Computed values

silver (100) surface, bare before adsorption, with 3.0 × 10¹⁴ Cl atoms/cm² adsorbed, reaction Cl(g) → Cl(surface), 1.33 nm² cell by RPBE//r2SCAN+rVV10 (remark: r2SCAN+rVV10 missed its lab check) => mean ΔE_rxn from zero up to this coverage -2.67 eV
gas-phase reaction BMe2(nPr) → BHMe2 + propene by ωB97M-V//PBE0-D3(BJ) (remark: not checked against measurements) => reaction enthalpy change, ΔH_rxn (298 K) 127.0 kJ/mol, ΔG (298 K, 1 bar) 78 kJ/mol, ΔG (500 K, 1 bar) 43 kJ/mol, ΔG (700 K, 1 bar) 8 kJ/mol
OH on bare, buckled-dimer Si0.5Ge0.5(100) with p(2×2) periodicity, coverage 0.82 per nm², intact by HSE06-D3//r2SCAN+rVV10 (remark: the same calculation in r2SCAN+rVV10 missed its lab check; one random arrangement of the alloy) => adsorption energy, defined as E(adsorbate/surface) − E(surface) − E(free adsorbate) -4.26 eV
CH3COOH adsorbed on clean MgO(100), coverage 0.71 per nm², reacted: split into C2H3O2 (on Mg) and H (on O), 1 O-H bond opened by HSE06-D3//r2SCAN+rVV10 (remark: other products may be lower) => reactive adsorption energy relative to the gas-phase molecule (negative = exothermic) -1.67 eV